DFT results

HSE06 gives RbTlGa2Br8 in R-3 a computed bandgap of 4.36 eV. HSE06 gives AgMn2I6 in P-31m a computed bandgap of 0.00 eV. HSE06 predicts that Ba2Cu2AlF12 in P-1 has a computed bandgap of 0.82 eV. HSE06 predicts that Tl2HoYSe4 in P2/m (remark: 4f levels left out) has a computed bandgap of 1.70 eV. r²SCAN gives BaAgIn2Sn in I4mm a computed bandgap of 0.00 eV. HSE06 predicts that RbAg2F4 in C2/c has a computed bandgap of 1.75 eV. HSE06 predicts that Ta12WO33 in C2 has a computed bandgap of 3.75 eV. r²SCAN predicts that PdAu2 in I4/mmm has a computed bandgap of 0.00 eV.